Calculations on the antifluorite K$_{2}$Po (111) surface (19.1 Å thick) with WC yield an IP of 3.50 eV. Calculations on the tetragonal TlGaSe$_{2}$ (100) surface [I4/mcm] (8.0 Å thick) with MS1 yield an IP of 6.01 eV. With LDA, we obtain for the tetragonal Ba$_{2}$Se$_{3}$ (110) surface [I4$_{1}$md] (12.8 Å thick) an IP of 4.88 eV. Calculations on the (100) surface of CaAl2Te4 [P4/nbm] (8.0 Å film) with r2SCAN+D4 yield an IP of 5.99 eV. With HSE06, we obtain for the monoclinic Hg$_{3}$S$_{2}$Se (010) surface [Cc] (12.7 Å thick) an IP of 5.94 eV. Calculations on the trigonal ThCu$_{2}$P$_{2}$ (11-20) surface [P-3m1] (4.0 Å thick) with HSE12s yield an IP of 3.70 eV. With r2SCAN, we obtain for the monoclinic Ge$_{4}$S$_{2}$SeTe (010) surface [P2$_{1}$/m] (7.8 Å thick) an IP of 4.82 eV. Calculations on the rhombohedral FrLuS$_{2}$ (11-20) surface [R-3m] (6.0 Å thick) with r2SCAN+SOC yield an IP of 3.94 eV. Calculations on the triclinic RhBi$_{2}$ (110) surface [P-1] (9.7 Å thick) with r2SCAN+SOC yield an IP of 4.13 eV. With r2SCAN, we obtain for the rhombohedral LiSnAs (10-11) surface [R-3m] (14.4 Å thick) an IP of 3.79 eV. Calculations on a 2D form of rhombohedral ZnPS$_{3}$ [R-3] (layer count 4) with rev-vdW-DF2 yield an IP of 6.22 eV. With r2SCAN, we obtain for the monoclinic AgAuTe (001) surface [C2/m] (11.1 Å thick) an IP of 5.21 eV.